Compound  System  Theory  Remark  Result
a free-standing (010) film of 2 cation layers cut from polar orthorhombic (Pca21) ZrO2  polar axis c, with 2 H2O taken up on each face per 27 Å² cell  PBEsol on r2SCAN+rVV10 geometries  the same calculation in r2SCAN+rVV10 missed its lab check; the bare film is only metastable  adsorption energy per H2O relative to the bare film (negative if favorable) -1.437 eV
a free-standing (011) film of 8 cation layers cut from polar orthorhombic (Pca21) HfO2  polar axis c, 1×2 cell, with 3 × (OH⁻ added on the positive face and H⁺ added on the negative face) per 74 Å² cell  r2SCAN+rVV10  not checked against measurements; includes the effect of the field from its faces' net charge; the bare film is only metastable; it may have no barrier to the lower form; only metastable  reaction energy relative to the bare film per pair of charges added to the surfaces, with uptake of H2O (negative if favorable) -2.646 eV